Task: estimate the ωB97M-V//ωB97X-D3(BJ) result for the initial complex of RhCl(CO)2 with BBr3 on the gas-phase ligand-exchange pathway to RhBr(CO)2 + BBr2Cl (singlet spin state) (remark: not checked against measurements).
Answer: ΔH_298 with respect to the isolated reactants -69.5 kJ mol⁻¹

Task: estimate the PBE0-D3(BJ)//ωB97X-D3(BJ) result for the product complex for the gas-phase ligand-exchange reaction Rh(CH2CHCH2)3 + TiCl4 → Rh(CH2CHCH2)2Cl + Ti(CH2CHCH2)Cl3 (singlet spin state) (remark: not checked against measurements).
Answer: ΔH_298 with respect to the isolated reactants -23.9 kJ mol⁻¹

Task: estimate the optB88-vdW//rev-vdW-DF2 result for the reaction Rh(EtCp)* → Rh(cyclo[C(CHCH3)CHCHCHCH])* + H* on Rh(100) (remark: this method puts whole depositions too far uphill; an adsorbate's ring lies on the surface, and has nearly left its metal).
Answer: reaction energy at infinite separation of the adsorbed species -0.47 eV

Task: estimate the r2SCAN ΔSCF on HSE06 geometries result for a Si atom (bonded to 3 C at 1.83 to 1.88 Å; 3.5 Å from the defect's centre; 0.9 Å into the 4H-SiC from the interface at the Si face (0001) of 4H-SiC) at a C dangling bond (backed by three Si, a C adatom over a second-layer C) with N in place of the C (charge -1; spin moment 1 μB; 0.3 Å into the amorphous SiO2 from the interface at the Si face (0001) of 4H-SiC) in a stack of SiO2 on the polar faces of 4H-SiC (remark: atoms' shifts narrowly missed their lab check; one small model of the interface; the mean of any spin-split line; its carriers may lie in a trap of the stack's own; atoms move off their sites; the frozen core made Si's shifts 12% too large in test molecules).
Answer: XPS binding-energy shift of Si 2p from the same atom's defect-free value -0.92 eV

Q: What does PBEsol on HSE06 geometries give for a defect pair of an O vacancy and F at the O position (V_O–F_O) in ferroelectric orthorhombic HfO2 (charge 0, spin 1/2, on the O site with 3 Hf at a mean 2.10 Å and the O site with 4 Hf at a mean 2.18 Å, about C1 symmetry, nucleus: Hf with 6 O at 2.06 to 2.22 Å, 3.25 Å from the atom with the most spin) (remark: hardly checked against measurements for such a metal; the electron may be partly the host's own; the orbital term is left out, and may be large; the isotropic part lacks core polarization)?
A: The A_iso(¹⁷⁷Hf) is 4.14 MHz and the dipolar ¹⁷⁷Hf hyperfine coupling constant T (A∥ = a_iso + 2T) is 5.80 MHz.

Task: estimate the r2SCAN with semicore states result for an In atom (bonded to 5 O at 2.07 to 2.37 Å) in non-crystalline In2O3 (defect-free, melt-quenched sample 5) (remark: such values missed their lab check, which had only other elements; a learned potential made the glass).
Answer: C_Q (e²qQ/h) of ¹¹⁵In -219 MHz

Q: What does ωB97M-V//ωB97X-D3(BJ) give for the gas-phase dissociation Mo(CO)5(NMe3)⁺ → Mo(CO)4(NMe3) + CO⁺ (remark: not checked against measurements; far from the other functionals)?
A: The dissociation energy at 0 K is 8.60 eV.

Q: What does optB86b-vdW on r2SCAN geometries give for Pt diffusion by exchange with a vacancy in ZrSi2 in Cmcm, No. 63 (substitutional on the Si site, bound to V_Si, lattice parameters c < a < b) (remark: not checked against measurements; activation energies built on it missed their lab check)?
A: The migration barrier E_m (∥ [001]) is 1.72 eV, the upper estimate of the hopping barrier for two-dimensional migration within the (010) plane is 1.80 eV, the upper bound on the 3D migration barrier is 2.30 eV and the peak energy of the highest impurity–vacancy exchange step, measured from the most strongly bound impurity–vacancy pair is 1.58 eV.

Q: What does LC-ωPBE-D3(BJ)/SMD//B3LYP-D4 give for the wet-etch step cleaving the Ge-H bond of Ge(SiH3)3-H (SiGe cluster model) with HF and H3O⁺ in water (direct reaction with 1 M pre-associated etchant without forming an adduct, 3 extra explicit solvent waters) (remark: this method missed its lab check; the change with temperature is unreliable; ωB97M-V's barriers for Ge and SiGe are far above those from measured etch rates)?
A: The lg(k/s⁻¹) per bond from Eyring theory at 80 °C and c(preassociated etchant) = 1 mol/L is -10.3.

Task: estimate the HISS + transition-state theory with r2SCAN prefactors result for interstitial H in amorphous InGaZnO4 (cooling rate of 270 × 10¹² K/s) (remark: a learned potential made the glass; the activation energy is too high, to judge by measurements).
Answer: inter-sample standard deviation of the diffusivity activation energy, charge state +1, between 100 and 400 °C 0.24 eV

Q: What does DFT-r2SCAN give for interstitial carbon near the 4H-SiC(0001)/Al2O3 interface (1.1 Å from the Si-face 4H-SiC (0001) interface (interface 1) into the amorphous Al2O3, (1 Al + 2 O) bonded at q = +2, (3 Al + 1 O) bonded at q = -2) (remark: one site in one model; a metastable level in HSE06; includes a wider rearrangement of the stack; the defect moves or rebonds away from this site; not converged with the cell's size; its depth differs with its charge; the same calculation in HSE06 missed its lab check)?
A: The thermodynamic transition level ε(-1/-2) relative to the 4H-SiC valence band maximum is 1.55 eV.

Task: estimate the LAK on r2SCAN geometries result for a Zn atom (bonded to 4 O; 2.94 Å from the defect) at interstitial H (charge -1; as a hydroxyl; nearest metals Zn at 2.3 Å, Zn at 2.7 Å, Zn at 2.7 Å, Ga at 2.8 Å and In at 2.8 Å) in a-InGaZnO (In:Ga:Zn = 1:1:4) (remark: such values missed their lab check; a learned potential made the glass; metals trap two of the electrons, and in HSE06 such forms are almost never as stable as charge +1; includes a lasting rearrangement of the glass).
Answer: nuclear quadrupole coupling constant C_Q of ⁶⁷Zn -13.0 MHz

Task: estimate the optB88-vdW//rev-vdW-DF2 result for CH2CH2NCH2* → CH2CHNCH2* + H* on the Al-terminated Ni2Al3(10-11) surface (remark: not checked against measurements).
Answer: reaction energy at infinite separation of the adsorbed species -0.34 eV

Task: estimate the HSE06-D3(BJ)//r2SCAN+rVV10 result for the etch step (*GeH)(*Si)2Si(OH) + H2O(g) + H2O(g) → (*GeH)(*Si)Si(OH)2 + *SiH + H2O(g) (H2O breaking the Si-Si back bond, with a second H2O as the proton's relay) on Si0.5Ge0.5(100) with each Si–Ge dimer capped by OH at Si and H at Ge, alternating sides along the row (Si site, nearest neighbors before the step: O 1.66 Å, Si 2.35 Å, Si 2.36 Å, Ge 2.47 Å, bond broken: 2.36 Å, cell area: 1.22 nm²) (remark: its k-points omit Γ, so the gap may be too wide; one random arrangement of the alloy).
Answer: lowest unoccupied energy level of the slab relative to vacuum after the reaction step and removal of any gaseous product -2.96 eV

Task: estimate the rev-vdW-DF2 result for the cleavage of SiCl4* into SiCl3* and Cl* on the (100) face of Co/Si-terminated CoSi predosed with 3.2 Me-amd per square nanometre (1.56 nm² cell, Me-amd: N,N'-dimethylacetamidinate) (remark: this method missed its lab check on clean surfaces' barriers; the layer has a lower arrangement that the search missed; the barrier may be too low, as DFT didn't follow the whole path; a lower path may have been missed; any barrier to entering the layer is left out).
Answer: transition-state energy referenced to the vapor-phase reactant -0.07 eV

Q: What does r2SCAN+rVV10 give for the ligand transfer O* + BF3 → O-BF2* + F*, which hands F to a top Ga atom (originally bonded to 3 O) on adsorbate-free β-Ga2O3(010) (simulation cell with a 1.37 nm² cross-section parallel to the surface) (remark: the surface is metastable, as it has a lower form)?
A: The F-Ga separation at the saddle point (bond formed in the reaction) is 1.79 Å, the B-O separation at the saddle point (bond formed in the reaction) is 1.37 Å, the r(B-F) at the TS, bond broken is 2.13 Å and the lower bound on ν‡, the imaginary frequency at the saddle point is 146 cm-1.